DFT results

| Crystal | Symmetry | measured | Method | Result |
|---|---|---|---|---|
| monoclinic Ce$_2$SnBr$_8$ | C2/m | - | r2SCAN+rVV10 | mean Bader charge (Ce) 1.97 e; mean Bader charge (Sn) 1.20 e; mean Bader charge (Br) -0.64 e |
| cubic anhydrous magnesium sulfate | F$\bar{4}$3m | - | r²SCAN | distance to the next valence band 0.00 eV |
| 51R-carborundum | - | SiC (4H, P63mc): hole mass 0.66 m_e (in the basal plane), hole mass 1.75 m_e (along c, uppermost valence band, optically detected cyclotron resonance) | r²SCAN | hole mass (in the ab plane) 1.2 m_e; hole mass (along c) 3.5 m_e |
| rhombohedral Rb$_4$MgCl$_6$ | R$\bar{3}$c | - | r2SCAN+rVV10 | electron mass (in the ab plane) 0.46 m_e; electron mass (along c) 0.43 m_e |